When SnSi7 [I-42m] is calculated with PBE, the hole effective mass mh* harmonically averaged over directions is 0.199 m0, the Voigt–Reuss–Hill shear modulus is 54.74 GPa, the modulus of elasticity (Hill average) is 133.5 GPa, the second-order elastic constant C11 is 134.9 GPa and the second-order elastic constant C12 is 51.26 GPa.
We ran PBEsol on zinc silicon nitride [R3̄m] (+1.8% shear strain between [0001] and [11-20]) (remark: doubtful) and found that its hole effective mass mh* harmonically averaged over directions is 0.659 m0.
We ran r2SCAN on β-Zr₂N₂S and found that its hole effective mass mh* harmonically averaged over directions is 0.480 m0.
We ran LDA on manganese phosphorus triselenide [R3̄] (remark: doubtful) and found that its hole effective mass mh* harmonically averaged over directions is 1.266 m0.
When AgHgSbS₃ [Cc] (on the lattice of AgHgAsS3) is calculated with mBJ, the hole effective mass mh* harmonically averaged over directions is 0.776 m0.
We ran PBE on germanium dioxide [Cc] (-1.5% biaxial strain in the (001) plane) (remark: doubtful) and found that its hole effective mass mh* harmonically averaged over directions is 4.787 m0.
We ran LDA on ordered SnS₀.₅Se₁.₅ [P3̄m1] (at 1.5 GPa) and found that its hole effective mass mh* harmonically averaged over directions is 0.673 m0.
We ran mBJ on Y₂ScGaN₄ [R3̄m] and found that its hole effective mass mh* harmonically averaged over directions is 0.698 m0.
When CsKMgSe₂ [P4̄m2] (at 4.5 GPa) is calculated with r2SCAN (remark: doubtful), the hole effective mass mh* harmonically averaged over directions is 1.223 m0.
When W3MoS8 [Imm2] (+2% biaxial strain in the (010) plane, other dimensions held) is calculated with PBE, the hole effective mass mh* harmonically averaged over directions is 0.603 m0.
We ran optB88-vdW on Mg₅ZnO₆ [Cmmm] (at 5 GPa) and found that its hole effective mass mh* harmonically averaged over directions is 0.838 m0.
We ran PBE+D3(BJ) on SnSSe [Cm] (+2% biaxial strain in the (001) plane, other dimensions held) (remark: doubtful) and found that its hole effective mass mh* harmonically averaged over directions is 0.447 m0.
When InGaAl₂N₄ [P4̄2m] (+3% biaxial strain in the (100) plane) is calculated with LDA, the hole effective mass mh* harmonically averaged over directions is 0.474 m0, the total energy per atom referenced to zero strain is 14.15 meV atom⁻¹ and the average in-plane normal stress (+ tensile, − compressive) is 6.404 GPa.
We ran LDA on ordered Mg₀.₅Zn₀.₅Cl₂ [P4̄m2] (+2% uniaxial strain along [110]) and found that its hole effective mass mh* harmonically averaged over directions is 1.639 m0, its total energy per atom referenced to zero strain is 0.326 meV atom⁻¹ and its uniaxial tensile stress (negative in compression) is 0.244 GPa.
We ran LDA+U on Bi₂FeAlO₆ [R3] (+1% uniaxial strain along [0001]) and found that its hole effective mass mh* harmonically averaged over directions is 1.926 m0 and its maximum local spin moment is 4.194 μB.
When ordered Hg₀.₂₅Zn₀.₇₅Se [Cm] is calculated with LDA, the hole effective mass mh* harmonically averaged over directions is 0.118 m0.
We ran PBEsol on PbGeSi4N8 [Pm] and found that its hole effective mass mh* harmonically averaged over directions is 1.587 m0.
When La2BiF2Cl [P4mm] is calculated with r2SCAN (remark: doubtful), the hole effective mass mh* harmonically averaged over directions is 0.296 m0.
We ran LDA on silver tantalate [R3̄c] (+1.5% uniaxial strain along [1-100]) (remark: doubtful) and found that its hole effective mass mh* harmonically averaged over directions is 1.770 m0.
We ran PBEsol on BaCaPI [Pmm2] (remark: doubtful) and found that its hole effective mass mh* harmonically averaged over directions is 1.086 m0.
We ran PBEsol+D3 on HgZn4Se4Te [Imm2] (+2.4% biaxial strain in the (001) plane, other dimensions held) and found that its hole effective mass mh* harmonically averaged over directions is 0.150 m0, its total energy per atom referenced to zero strain is 11.41 meV atom⁻¹ and its average in-plane normal stress (+ tensile, − compressive) is 2.905 GPa.
We ran PBEsol on ordered SrSe₀.₂₅S₀.₇₅ [Pm3̄m] and found that its hole effective mass mh* harmonically averaged over directions is 0.462 m0, its Voigt–Reuss–Hill shear modulus is 33.08 GPa, its modulus of elasticity (Hill average) is 81.59 GPa, its second-order elastic constant C11 is 118.4 GPa and its second-order elastic constant C12 is 17.28 GPa.
We ran PBEsol on an isolated sheet of In₂GaSe₃ (+1% uniaxial strain along a shortest lattice vector, other dimensions held) and found that its hole effective mass mh* harmonically averaged over directions is 3.111 m0, its total energy per atom referenced to zero strain is 0.556 meV atom⁻¹ and its 2D uniaxial stress σ (positive in tension) is 0.590 N/m.
When AlB₂N₃ [Cm] (at 4 GPa) is calculated with optB86b-vdW (remark: doubtful), the hole effective mass mh* harmonically averaged over directions is 1.093 m0.